DFT-r2SCAN run on low-density amorphous InGaZnO₄ (5.24 g/cm³), O atom (neighbours Zn at 1.87 Å (which has 4 O), Zn at 1.97 Å (4 O), In at 2.06 Å (5 O); 2.54 Å from the defect) at interstitial H (charge 0; as H on metal; nearest metals Zn at 1.7 Å, In at 2.2 Å, Zn at 2.5 Å, Ga at 2.8 Å and In at 3.1 Å) (remark: a learned potential made the glass; the structure isn't a minimum in HSE06; this form is never the stable one in HSE06) finished: isotropic ¹⁷O hyperfine constant a_iso = -27.3 MHz, oxygen-17 principal hyperfine parameter A of smallest magnitude = -10.1 MHz, intermediate-magnitude principal component of the oxygen-17 hyperfine interaction = -10.3 MHz, largest-magnitude ¹⁷O A-tensor principal component = -61.6 MHz
DFT-r2SCAN run on Al3Sc [Pm-3m], Hf on Sc's site at the antiphase boundary on (111), with a shift of 1/2[1-10] finished: Bader charge on Hf at the site closest to the fault plane = 0.69 e, distance between hafnium and its closest atom, for Hf on the site nearest the fault plane = 2.798 Å, net atomic charge of Hf from Bader analysis, far from the fault = 0.76 e, nearest-neighbor distance of Hf far from the fault = 2.89 Å, defect relaxation volume away from the fault, in the bulk-like region = -1.8 Å³
PBE0-D3(BJ)//ωB97X-D3(BJ) run on gas-phase dissociative ionization e⁻ + HfBr(NMe2)2 → Hf(NMe2)2 + Br⁺ + 2 e⁻ (remark: not checked against measurements) finished: 0 K thermochemical limit for the reaction = 16.41 eV
rev-vdW-DF2//r²SCAN+rVV10 run on β-Si₃N₄(0001) with 6.0 OH/nm² and 6.0 NH/nm², reaction O-H* + HfCpCl3 → O-Hf(C5H5)Cl2* + HCl (HfCpCl3 = trichloro(cyclopentadienyl)hafnium), slab cell with a surface area of 1.50 nm² (remark: not checked against measurements; the slab has a lower form) finished: E(separated products) − E(separated reactants) = -0.16 eV
r²SCAN+rVV10//rev-vdW-DF2 run on reaction HCl* + O* → OH* + Cl* on Ni/Si-terminated NiSi(111) (remark: not checked against measurements) finished: ΔEr (each adsorbed species calculated separately) = -1.57 eV
rev-vdW-DF2 run on H–Si(111) (one H on each surface Si), ordered monolayer of the alkene C12H7F17 (Si-H* + R-CH=CH2 → Si-CH2CH2R*, R = 1H,1H,2H,2H-perfluorodecyl), grafting density 3.13 molecules/nm², 2 per simulation cell (remark: not checked against measurements) finished: energy of reaction per attached molecule starting from the unfunctionalised substrate and the gas (negative if downhill) = -2.07 eV, grafting energy per unit area from the vapour onto the ungrafted surface (negative = favourable) = -6.5 eV/nm²
HSE06-D3(BJ)//r²SCAN+rVV10 run on methyl-functionalized amorphous SiO₂ (model of SiOCH) with 2.8 Si-CH₃/nm² and 1.4 OH/nm², reaction [C5H7O2]* + MoO2Cl2 → Cl* + [C5H7O2]MoO2Cl* at a full inhibitor layer of acetylacetone (enol) (bound by Hacac + OH* → C5H7O2* + H2O; 0.7 per nm²), slab cell with a surface area of 1.45 nm² (remark: not checked against measurements; from a constrained structure, not a true saddle; one patch of a glass that a learned potential made; the slab may have a lower form) finished: transition-state energy relative to the separated reactants = 1.56 eV, Ea from the adsorbed state = 2.23 eV
r²SCAN + Landauer transport run on P at the Σ3 (111)[11̄0] STGB of W (bcc), solute in interstitial positions, 2.87 per nm² of boundary area (remark: this method missed its lab check on pure metals' clean boundaries; the functionals differ widely on the added resistance; may not be converged; the boundary changed form in its last relaxation) finished: ΔγGB (specific resistance change from the clean GB) = 0.030 fΩ m², ASR (area-specific resistance) = 1.50 fΩ m², average reflection probability R = 55.8 %, Landauer conductance divided by cross-sectional area = 0.3732 ×10¹⁵ S/m²
r²SCAN-D4/SMD//B3LYP-D4 run on Si–Ge bond cleavage in Si(SiH₃)₂(OH)-GeH₃ (a cluster model of SiGe) by F⁻ in aqueous solution, extra explicit waters: 3, etchant: 1 M, mechanism: direct (no adduct), path: alternative to the lowest found (remark: this method missed its lab check; ωB97M-V's barriers for Ge and SiGe are far above those from measured etch rates) finished: Gibbs free energy barrier at 25 °C (largest rise from the reactants or any preceding minimum) = 55.8 kJ/mol
RPBE run on a single Cu adatom on one layer of pseudomorphic Cu on Rh(111) (remark: not checked against measurements; the added element's arrangement is assumed) finished: ΔE_hop, easy direction = 0.076 eV
HSE06 on r²SCAN geometries run on amorphous In-Ga-Zn oxide (In:Ga:Zn = 1:3:2), O atom (neighbours Ga at 1.85 Å (which has 4 O), Ga at 1.94 Å (4 O), Ga at 1.98 Å (4 O); 2.43 Å from the defect) at an O vacancy (charge +2; the missing O was bonded to 2 In and 1 Ga; nearest metals Ga at 2.0 Å, Ga at 2.4 Å, In at 2.4 Å, In at 3.0 Å and Ga at 3.0 Å) (remark: such values missed their lab check; a learned potential made the glass; includes a lasting rearrangement of the glass) finished: ¹⁷O quadrupole coupling C_Q (eQV_zz/h) = 5.19 MHz, quadrupolar asymmetry parameter ηQ = 0.14
ωB97X-D3(BJ) run on gaseous GaH2Br⁺, doublet, cation of: bromodihydridogallium finished: Hirshfeld charge on Ga = 0.66 e, Hirshfeld charge on each H atom = -0.03 e, Hirshfeld charge on Br = 0.39 e, integrated spin density on the Ga atom (Hirshfeld partitioning) = 0.02, Hirshfeld Nα − Nβ for each H atom = 0.02, integrated spin density on the Br atom (Hirshfeld partitioning) = 0.94